Compound & Symmetry & System & Functional & Calculated energy band gap [eV] \\
\hline
TaWS4 & Pmmn & sheet, 3 layers & r²SCAN+D3(BJ) & 0.0 \\